DFT results

CsAlSi (P-6m2) by PBEsol → volume 31.5 Å³ per atom
GeIrMo (Imma, No. 74) by MACE-MPA-0 (machine-learned potential) → lowest optical phonon at the zone centre (negative if imaginary) 28.11 cm⁻¹
MgTe$_4$Zn$_3$ (R3m, No. 160) by MACE-MPA-0+D3(BJ) (machine-learned potential) → volume 29.8 Å³ per atom
CoRuScZr (P4mm, No. 99), +2.4% biaxial strain parallel to (100), zero out-of-plane strain by TPSS → density of states within about 0.2 eV of the Fermi level 0.440 states/eV per atom, mean Fermi velocity 3.274 10⁵ m/s